Simulation summary

hybrid DFT (HSE06) run on KV(HPO4)(PO4) (Pc) finished: E_g^HSE06 = 2.98 eV